Formula; Space group; System; Theory; Result
CdZnS2; P63mc, no. 186; +2% biaxial strain in the (10-10) plane, other dimensions held; PBE0@PBE; calculated minimum direct energy gap 2.981 eV
ZrNb2N3; P-3m1, no. 164; -; LAK; density of states N(E) averaged over approximately E_F ± 0.2 eV 0.411 states/eV per atom